Computed values

r²SCAN+rVV10 run on Bi2Al4O8(O2) in No. 55 finished: calculated Eg = 2.56 eV
r²SCAN+U run on CaMnAl2O6 in P21/c finished: calculated Eg = 2.25 eV
r²SCAN+U run on LaCu3AlTc3O12 in No. 13 finished: calculated Eg = 0.77 eV
r²SCAN run on Ni2Bi3 in No. 167 finished: calculated Eg = 0.00 eV
r²SCAN run on Rb2SrBeH6 in No. 4 finished: calculated Eg = 3.40 eV
r²SCAN run on ZnInGeN3 in No. 9 finished: calculated Eg = 1.32 eV
r²SCAN run on CoAl2 in No. 70 finished: calculated Eg = 0.00 eV
HSE06 run on Y3Sc(OH)12 in No. 6 finished: calculated Eg = 5.66 eV
r²SCAN run on Ti4Cu8Al3Sn in No. 221 finished: calculated Eg = 0.00 eV
r²SCAN run on YNbF6 in No. 12 finished: calculated Eg = 0.67 eV
HSE06 run on Li23(O2)24 in No. 12 finished: calculated Eg = 0.14 eV
HSE06 run on Li5InO4 in No. 59 finished: calculated Eg = 4.32 eV